DFT results

Crystal & Space group & System & Functional & Remark & Change in total cell magnetization due to one vacancy [μB] \\
\hline
Ni13FeO14 & P-1 & neutral Ni vacancy & r2SCAN+U & - & 0.00 \\
MgS$_3$Zr & R-3, #148 & neutral V$_\text{S}$ & r2SCAN+rVV10 & - & 0.42 \\
O$_6$Sn$_2$TiZr & R3, #146 & neutral V$_\text{Ti}$ & r2SCAN meta-GGA & unsure & 0.00 \\
BeGa$_2$O$_4$ & Pnma, #62 & neutral V$_\text{O}$ & HSE06 hybrid DFT & - & 0.00 \\
Ru$_8$Sn$_5$Ta$_3$ & Cmmm, #65 & neutral V$_\text{Ru}$ & r2SCAN meta-GGA & - & 0.00 \\
Sc2MoO6 & P321 & neutral O vacancy & r2SCAN meta-GGA & unsure & 0.00 \\
C$_7$Nb$_{10}$ & C2/m, #12 & neutral V$_\text{C}$ & r2SCAN meta-GGA & - & 0.00 \\
Ir$_7$Mg$_4$Si$_6$ & Im-3m, #229 & neutral V$_\text{Mg}$ & r2SCAN meta-GGA & - & 0.00 \\
cubic CZr & - & neutral V$_\text{C}$ & r2SCAN meta-GGA & - & 0.00 \\
CoLi$_5$N$_3$ & Pmmn, #59 & neutral V$_\text{N}$ & r2SCAN meta-GGA & - & 1 \\
CuFePt$_2$ & P4/mmm, #123 & neutral V$_\text{Fe}$ & r2SCAN meta-GGA & - & 4.5 \\
KAg3GaTa3O12 & R-3 & neutral O vacancy & r2SCAN meta-GGA & - & -2.03 \\